AuLiGa in No. 216, (110) slab, film thickness 6.4 Å / DFT-PBEsol / surface energy per unit area 0.70 J m⁻²
MoPt2-type VNi₂, point defect Nb_V, 20% Nb-doped, under -0.5% (100) epitaxial strain / DFT (LDA) / average DOS within approximately ±0.4 eV of the Fermi level 0.847 states/eV per atom
manganese distannide in No. 140 / DFT (LDA) / average DOS within approximately ±0.2 eV of the Fermi level 0.614 states/eV per atom / DOS spin polarization near EF -30.19 % / highest spin magnetic moment among all atomic sites 1.992 μ_B; vs experimental value: ordered moment 2.33 μB (for Mn)
SnPbSSe, sheet / WC (remark: doubtful: it includes the strain energy of another functional's geometry) / alloy formation energy referenced to the corresponding Sn₂SSe and Pb₂SSe sheets -0.601 meV per atom